Calculated properties

* 4H-SiC, (C_Si + F_C) complex, 4H phase, S = 1/2 center at the Si h site and C k site, net charge +2 e, local symmetry close to Cs: r2SCAN on HSE06 geometries total spin population on the C atoms 0.67 electrons, total spin population on the F atoms 0.03 electrons, total spin population on the Si atoms 0.30 electrons
* monoclinic ZrO2, (C_O + Hf_Zr) complex, charge state +3, total spin 1/2, O site with CN = 3 (avg. O–Zr 2.09 Å), point group ≈ C1: r2SCAN on HSE06 geometries total spin population on the C atoms 0.52 electrons, total spin population on the Hf atoms 0.05 electrons, total spin population on the O atoms 0.29 electrons, total spin population on the Zr atoms 0.15 electrons